Computed values

1. GaAl7N8 (space group Cm), Hf on Ga's site, an ordered alloy: HSE06 r_min(Hf–N), charge state q = +1 2.01 Å, displacement of Hf from the lattice site in charge state +1 0.07 Å, r_min(Hf–N), charge state q = 0 2.03 Å, displacement of Hf from the lattice site in charge state 0 0.14 Å
2. ordered In₀.₁₂₅Al₀.₈₇₅N (space group #8), Hf_Al defect, alloy with ordered site occupancy, 4b crystallographic site with 4 adjacent nitrogen atoms, 1.89 Å away on average: HSE06 r_min(Hf–N), charge state q = +1 2.00 Å, displacement of Hf from the lattice site in charge state +1 0.04 Å, r_min(Hf–N), charge state q = 0 2.03 Å, displacement of Hf from the lattice site in charge state 0 0.13 Å
3. YAl₃N₄ (space group #8), Hf_Y defect, ordered alloy: DD-RSH-CAM r_min(Hf–N), charge state q = +1 1.99 Å, displacement of Hf from the lattice site in charge state +1 0.01 Å, r_min(Hf–N), charge state q = 0 2.04 Å, displacement of Hf from the lattice site in charge state 0 0.13 Å